formula, symmetry, system, theory, remark, D(E) averaged from about 0.2 eV below to about 0.2 eV above E_F [states/eV per atom]
PtSSe, "C2/m, No. 12", -1% [001] uniaxial strain, optB88-vdW, doubtful, 0.119